Computed values

[r2SCAN+rVV10] Hg₄TeSeS₂ (No. 121): spectral width of the hyperbolic region = 0.00 eV, C*_ab = 3, lightness L* = 63, color coordinate a* = -1, b* (yellowness/blueness) = 2, solar absorptivity of a planar surface = 70 %
[DFT (r2SCAN)] Ta2Zn3Ga14Ge (R-3m): spectral width of the hyperbolic region = 0.00 eV, C*_ab = 2, lightness L* = 88, color coordinate a* = 1, b* (yellowness/blueness) = -1, lowest plasma energy ħω_p over all polarisations = 3.82 eV
[DFT (r2SCAN)] Ge₂Se₃ (No. 164): spectral width of the hyperbolic region = 0.00 eV, C*_ab = 1, lightness L* = 70, color coordinate a* = 1, b* (yellowness/blueness) = -1, lowest plasma energy ħω_p over all polarisations = 4.17 eV
[DFT (r2SCAN)] orthorhombic CuSe₂: spectral width of the hyperbolic region = 0.00 eV, C*_ab = 6, lightness L* = 69, color coordinate a* = -3, b* (yellowness/blueness) = -5, lowest plasma energy ħω_p over all polarisations = 4.30 eV
[DFT (r2SCAN)] Pd2PtCdIn2 (Pmc21): spectral width of the hyperbolic region = 0.00 eV, C*_ab = 17, lightness L* = 74, color coordinate a* = 14, b* (yellowness/blueness) = 9, lowest plasma energy ħω_p over all polarisations = 6.58 eV
[DFT (r2SCAN)] TiTa₃S₈ (No. 164): spectral width of the hyperbolic region = 0.31 eV, C*_ab = 19, lightness L* = 70, color coordinate a* = -5, b* (yellowness/blueness) = 18, lowest plasma energy ħω_p over all polarisations = 1.53 eV
[DFT (r2SCAN)] Sc6SiS5 (C2/m): spectral width of the hyperbolic region = 0.00 eV, C*_ab = 11, lightness L* = 59, color coordinate a* = -9, b* (yellowness/blueness) = -7, lowest plasma energy ħω_p over all polarisations = 4.37 eV
[DFT (r2SCAN)] Li2AuSn2 (I41/amd): spectral width of the hyperbolic region = 0.00 eV, C*_ab = 2, lightness L* = 87, color coordinate a* = -2, b* (yellowness/blueness) = -1, lowest plasma energy ħω_p over all polarisations = 5.84 eV
[DFT (r2SCAN)] IrTe₅ (No. 164): spectral width of the hyperbolic region = 0.00 eV, C*_ab = 4, lightness L* = 87, color coordinate a* = -1, b* (yellowness/blueness) = 4, lowest plasma energy ħω_p over all polarisations = 3.66 eV
[DFT (r2SCAN)] BaPd₂Al₂ (No. 129): spectral width of the hyperbolic region = 0.00 eV, C*_ab = 13, lightness L* = 86, color coordinate a* = -4, b* (yellowness/blueness) = 12, lowest plasma energy ħω_p over all polarisations = 3.18 eV
[DFT (r2SCAN)] La₄NiTe₄ (No. 215): spectral width of the hyperbolic region = 0.00 eV, C*_ab = 10, lightness L* = 62, color coordinate a* = -5, b* (yellowness/blueness) = 8, lowest plasma energy ħω_p over all polarisations = 3.82 eV
[DFT (r2SCAN)] TaTc (No. 221): spectral width of the hyperbolic region = 0.00 eV, C*_ab = 6, lightness L* = 83, color coordinate a* = -3, b* (yellowness/blueness) = 4, lowest plasma energy ħω_p over all polarisations = 5.40 eV
[DFT (r2SCAN)] ThMgNi₄ (No. 216): spectral width of the hyperbolic region = 0.00 eV, C*_ab = 8, lightness L* = 78, color coordinate a* = -2, b* (yellowness/blueness) = 7, lowest plasma energy ħω_p over all polarisations = 1.97 eV
[r2SCAN+rVV10] Ta₂As (No. 58): spectral width of the hyperbolic region = 0.00 eV, C*_ab = 4, lightness L* = 77, color coordinate a* = 0.00, b* (yellowness/blueness) = 4, lowest plasma energy ħω_p over all polarisations = 2.32 eV
[DFT (r2SCAN)] Sr₂AlRhO₆ (No. 186): spectral width of the hyperbolic region = 0.03 eV, C*_ab = 11, lightness L* = 35, color coordinate a* = 9, b* (yellowness/blueness) = -6, solar absorptivity of a planar surface = 78 %
[DFT (r2SCAN)] UMn₂ (No. 227): spectral width of the hyperbolic region = 0.00 eV, C*_ab = 3, lightness L* = 82, color coordinate a* = 2, b* (yellowness/blueness) = 2, lowest plasma energy ħω_p over all polarisations = 3.04 eV